{"compound": "CTe₁₄", "space_group": "R3̄m", "method": "HSE06+D3", "volume [Å^3/atom]": 41.4}
{"compound": "RuAl₂", "space_group": "I4/mmm", "method": "WC", "volume [Å^3/atom]": 13.8}
{"compound": "Bi₆S₂Te₇", "space_group": "C2/m", "method": "PET-MAD-S 1.6 (machine-learned potential)", "volume [Å^3/atom]": 34.5}
{"compound": "SmRhP", "space_group": "I4₁md", "method": "r2SCAN", "volume [Å^3/atom]": 19.6}